{"formula": "cubic TiRu(100)/cubic KCl(100)", "xc": "r2SCAN+rVV10", "shortest interfacial contact distance [angstrom]": 2.87, "interface dipole [eV]": 2.10}
{"formula": "tetragonal MoSi₂(110)/rhombohedral TlBiS₂(0001)", "xc": "r2SCAN+rVV10", "shortest interfacial contact distance [angstrom]": 2.75, "interface dipole [eV]": 0.859}
{"formula": "tetragonal NbAs(101)/cubic ZrO₂(111)", "xc": "r2SCAN+rVV10", "shortest interfacial contact distance [angstrom]": 2.05, "interface dipole [eV]": 0.441}
{"formula": "delafossite PtCoO₂(011̄2)/tetragonal CdSiAs₂(101)", "xc": "r2SCAN+rVV10", "shortest interfacial contact distance [angstrom]": 2.19, "interface dipole [eV]": 0.536}